Computed values

According to LDA, BaCuO2 (space group Cmcm) (remark: doubtful: the run may have ended in a false, metastable or unconverged electronic or spin state) has a D(E) averaged from about 0.2 eV below to about 0.2 eV above EF of 0.960 states/eV per atom and a highest spin magnetic moment among all atomic sites of 0.000 μB.

At the PBEsol+D3(BJ) level, PbCd5S6 (space group R3) shows a formation energy from the elements of -0.61 eV per atom.

According to r2SCAN, orthorhombic Al1 Sc1 Sn1 (space group Cmcm) has a V/N of 21.2 Å^3/atom.

At the PET-OMAD-S (machine-learned potential) level, cubic Pd1 Pt1 Ti6 (space group Pm-3) shows a G_Hill of 63.83 GPa, a Young's modulus (Voigt–Reuss–Hill average) of 166.5 GPa, a c11 of 226.9 GPa, a c12 of 99.20 GPa, a c44 of 63.82 GPa and a Poisson's ratio (Voigt–Reuss–Hill average) of 0.304.